Y3Ag2Ga (P4/mmm)
functional: r2SCAN
mean density of states in a window of roughly ±0.2 eV centred on E_F: 0.558 states/eV per atom